Simulation summary

Q: What does r2SCAN give for hexagonal Al3Ge2Hf3Pd (space group P-62m, #189)?
A: The imaginary part of the dielectric constant due to interband transitions at 0.5 eV is 79, the imaginary part of the dielectric constant due to interband transitions at 0.75 eV is 41, the imaginary part of the dielectric constant due to interband transitions at 1 eV is 35, the imaginary part of the dielectric constant due to interband transitions at 1.25 eV is 29, the imaginary part of the dielectric constant due to interband transitions at 1.5 eV is 22 and the imaginary part of the dielectric constant due to interband transitions at 2 eV is 23.

Task: estimate the r2SCAN shifted to the HSE06 gap result for tetragonal Ga3Rb (space group I-4m2, #119).
Answer: n∞ 4.92, ε_inf 24.3, real part of the complex refractive index at 589 nm 4.74, long-wavelength refractive-index anisotropy 0.589, optical birefringence at 589 nm 1.660 and lowest photon energy with direct absorption coefficient α_dir ≥ 1 μm⁻¹ 0.79 eV

Q: What does r2SCAN give for orthorhombic Co3CuS8Sn2 (space group Imm2, #44)?
A: The unscreened plasma frequency is 0.66 eV, the root-mean-square Fermi velocity is 1.60 ×10⁵ m/s, the product of electrical resistivity ρ and carrier mean free path λ is 206 ×10⁻¹⁶ Ω m², the ωp,min is 0.33 eV, the maximum plasma energy ħω_p is 0.89 eV and the resistivity × MFP along the best axis is 119 ×10⁻¹⁶ Ω m².

Q: What does r2SCAN shifted to the HSE06 gap give for KBa2Ta3O10 (space group P4/mmm)?
A: The refractive index perpendicular to the c axis at 589 nm is 2.00 and the n (E ∥ c, λ = 589 nm) is 2.04.

Task: estimate the r2SCAN result for monoclinic BrClN2Sr4 (space group P2/m, #10).
Answer: average QTAIM atomic volume of Sr 19.1 Å³, average QTAIM atomic volume of N 22.9 Å³, average QTAIM atomic volume of Br 35.8 Å³ and average QTAIM atomic volume of Cl 32.4 Å³

Q: What does GW (G0W0@r2SCAN) give for β-Zn2P2O7 (space group C2/m)?
A: The theoretical minimum direct band gap is 7.74 eV, the quasiparticle weight at the valence band maximum is 0.81, the Z factor at the conduction band edge is 0.86, the theoretical band gap with SOC is 7.12 eV and the theoretical Eg^dir (with SOC) is 7.74 eV.

Task: estimate the r2SCAN+rVV10 result for orthorhombic BeBr2 (space group Ibam, #72).
Answer: ∂Eg/∂p -268 meV/GPa, theoretical volume deformation potential of the band gap aV 2.87 eV, theoretical aV (lowest direct gap) 3.99 eV and bulk modulus B 10.7 GPa

Q: What does r2SCAN shifted to the HSE06 gap give for trigonal Au2ClN3Sr6 (space group P-3m1, #164)?
A: The theoretical blueshift of the absorption onset from the bandgap is 0.02 eV, the lowest photon energy with direct absorption coefficient α_dir ≥ 10 μm⁻¹ is 2.31 eV, the direct absorption coefficient at 589 nm is 7.8 per μm and the ideal solar cell efficiency η (thickness L = 0.5 μm, direct absorption) is 30.8 %.

Q: What does r2SCAN give for orthorhombic F2Mg2O3Se (space group Pnma, #62)?
A: The shear modulus μ is 53.4 GPa, the Young's modulus of elasticity is 130 GPa, the negative ratio of transverse to axial strain is 0.22, the theoretical density is 3.78 g/cm³, the bulk modulus B is 76.5 GPa and the universal anisotropy is 0.16.

Task: estimate the HSE06 result for TiTeS (space group R-3m).
Answer: theoretical band gap with SOC 0.00 eV

Q: What does r2SCAN give for cubic IrScTiZn (space group F-43m, #216)?
A: The Sc 3d contribution to N(EF) in states per eV per Sc atom is 0.36, the Ti 3d contribution to N(EF) in states per eV per Ti atom is 1.12, the Ir 5d contribution to N(EF) in states per eV per Ir atom is 0.14 and the Zn 3d contribution to N(EF) in states per eV per Zn atom is 0.013.

Task: estimate the r2SCAN result for tetragonal Ru5Si2VY2 (space group P4/mbm, #127).
Answer: reflectance at a wavelength of 450 nm 53 %, reflectance at a wavelength of 550 nm 55 %, reflectance at a wavelength of 633 nm 54 % and reflectance at a wavelength of 650 nm 54 %

Q: What does r2SCAN give for tetragonal CrRu4Ta5 (space group P4/mmm, #123)?
A: The number of electrons in occupied 5d states per Ta atom is 3.8, the occupied Ta 5d band centre relative to EF is -3.30 eV, the number of electrons in occupied 3d states per Cr atom is 5.3, the occupied Cr 3d band centre relative to EF is -1.87 eV, the number of electrons in occupied 4d states per Ru atom is 7.3 and the occupied Ru 4d band centre relative to EF is -3.52 eV.

Task: estimate the r2SCAN result for trigonal F6InLiTl (space group P312, #149).
Answer: mean atomic volume 14.2 Å³ per atom

Task: estimate the r2SCAN result for orthorhombic BaO5SnSr2 (space group Immm, #71).
Answer: magnitude of e²qQ/h at the Sr site 50.5 MHz, highest NQR transition frequency for Sr 8.05 MHz, electric field gradient Vzz at Sn -2.99 ×10²¹ V/m² and Sn-site field-gradient asymmetry parameter 0.26

Task: estimate the r2SCAN+rVV10 result for rhombohedral Mg4SSe3 (space group R3m, #160).
Answer: mean Bader charge on magnesium atoms 1.66 e, mean Bader charge on selenium atoms -1.65 e and mean Bader charge on sulfur atoms -1.68 e